First-principles data

- CoOsZr₂ (R3̄m), -3% biaxial strain in the (110) plane: r²SCAN (remark: not the ground state) magnetization M 0.00 μB per atom
- NiRhRu₄Ta₂ (P4/mmm): SevenNet-0 (machine-learned potential) compression modulus 255 GPa
- N₂O₂Pt (R3̄m), +2.4% uniaxial strain along [1-100]: rev-vdW-DF2 photon energy at which the absorption coefficient reaches 10 μm⁻¹ 2.081 eV, reflectivity at 589 nm 30.02 %, index of refraction at 589 nm 3.329, extinction coefficient κ (λ = 589 nm) 0.536, index of refraction at 193 nm 1.511, extinction coefficient κ (λ = 193 nm) 0.842
- C₈H₁₂S₄ (P1̄), at 4.5 GPa: r2SCAN+D3(BJ) (remark: doubtful: the cell isn't fully relaxed) mean atomic volume 8.9 Å³/atom